DFT results

[hybrid DFT (HSE06)] Y3AsS2(11-20) surface (P-3m1, #164), film thickness 7.9 Å: WF = 2.96 eV
[hybrid DFT (HSE06)] OsGa2 (Fddd), (001) surface, 10.9 Å film (remark: doubtful: the k-mesh, or the interpolation on it, may be too coarse): WF = 4.49 eV
[r2SCAN+rVV10] intermetallic CrPt5(101) surface (P4/mmm, #123), film thickness 10.6 Å: WF = 5.15 eV
[DFT-LDA] WRu2Si, (110) film, about 8 Å thick (on the ordered crystal's own axes), with Ni for the outermost Ru: WF = 4.70 eV
[hybrid DFT (HSE06)] hafnium tin germanide Hf6Sn2Ge, (10-10)-oriented film, about 13 Å thick, orientation given in the ordered crystal's axes, with indium in place of the outermost tin: WF = 4.01 eV
[optB86b-vdW+SOC] CmAs(001) surface (Fm-3m, #225), film thickness 11.6 Å: WF = 3.95 eV
[DFT (PBEsol)] chromium manganese carbide CrMn2C (Cmcm, #63), (110)-oriented surface, film thickness 7.6 Å (remark: doubtful): WF = 4.26 eV
[hybrid DFT (HSE06)] manganese germanide MnGe2 (I4/mcm, #140), (101)-oriented surface, film thickness 13.2 Å: WF = 4.31 eV
[hybrid DFT (HSE06)] YNi4Ga2Al (R-3m), (11-20) surface, 6.0 Å film: WF = 4.44 eV
[hybrid DFT (HSE06)] titanium tantalum niobium carbide TiTa2NbC4 (I-4m2, #119), (100)-oriented surface, film thickness 4.4 Å: WF = 3.27 eV
[hybrid DFT (HSE06)] intermetallic Sr2PtAl(11-20) surface (R3m, #160), film thickness 4.3 Å: WF = 2.58 eV
[vdW-DF2] Mg6Ir2Rh (P-3m1), (10-10) surface, 7.8 Å film: WF = 4.00 eV
[r2SCAN+SOC] β-MoNi4(101) surface, film thickness 11.9 Å: WF = 4.75 eV
[r2SCAN+SOC] intermetallic TaSn2(0001) surface (P6_222, #180), film thickness 7.4 Å: WF = 4.25 eV
[WC] intermetallic MnAu3, (100)-oriented film, about 8 Å thick, with copper in place of the outermost gold: WF = 3.63 eV
[rev-vdW-DF2] intermetallic Ir5ZnAl4(110) surface (P4/mmm, #123), film thickness 8.4 Å: WF = 5.35 eV